Computed values

r²SCAN run on Ti10Hg7N6 (0001) (#187) finished: E_vac − E_F = 4.50 eV
r²SCAN run on La3Si (1 0 1) (#63) finished: E_vac − E_F = 3.13 eV
r²SCAN run on HfNbSi (I4/mmm), (001) surface finished: E_vac − E_F = 3.20 eV
r²SCAN run on Na2CuAl4Si2 (I4/mmm), (001) surface finished: E_vac − E_F = 2.25 eV
r²SCAN run on MnCu2P2 (01-13) (#164) finished: E_vac − E_F = 4.99 eV
r2SCAN+rVV10 run on ThScBi (1 1 2) (#139) finished: E_vac − E_F = 3.33 eV
r²SCAN run on PdHfTi2S6 (0001) (#149) finished: E_vac − E_F = 4.94 eV
PBEsol run on NbNi8 (3 0 1) (#139) finished: E_vac − E_F = 5.04 eV
r²SCAN run on LaCu2Si2 (I4/mmm), (103) surface finished: E_vac − E_F = 3.84 eV
r²SCAN run on ScFe2Sn (I4/mmm), (310) surface finished: E_vac − E_F = 3.22 eV
r²SCAN run on Nb5CoGa2 (1 0 0) (#140) finished: E_vac − E_F = 4.20 eV
r²SCAN run on Pt2Ge (11-21) (#147) finished: E_vac − E_F = 5.03 eV
r²SCAN run on tungsten digermanide (1 0 1) (#139) finished: E_vac − E_F = 4.93 eV
r2SCAN+rVV10 run on BiSe2 (P-3m1), (02-21) surface finished: E_vac − E_F = 4.71 eV
r2SCAN+rVV10 run on Rh5Bi8 (P-1), (10-1) surface finished: E_vac − E_F = 4.27 eV
r2SCAN+U+rVV10 run on Cu2O3 (Fdd2), (310) surface finished: E_vac − E_F = 6.70 eV
r²SCAN run on Zr8O2N3 (1 0 0) (#12) finished: E_vac − E_F = 4.29 eV
r²SCAN run on Ta4O9 (3 1 -1) (#15) finished: E_vac − E_F = 4.29 eV
r²SCAN run on CuMnSe2 (1 0 2) (#122) finished: E_vac − E_F = 5.70 eV
r²SCAN run on Ti5C4O2 (0 0 1) (#12) finished: E_vac − E_F = 4.67 eV
r²SCAN run on ZrFe3 (01-12) (#166) finished: E_vac − E_F = 3.88 eV
r2SCAN+rVV10 run on V7Te10 (C2/m), (401) surface finished: E_vac − E_F = 4.91 eV
r²SCAN run on Nb7Mo2C8 (C2/m), (101) surface finished: E_vac − E_F = 3.83 eV
r²SCAN run on Hf3GaN (0 1 0) (#63) finished: E_vac − E_F = 4.93 eV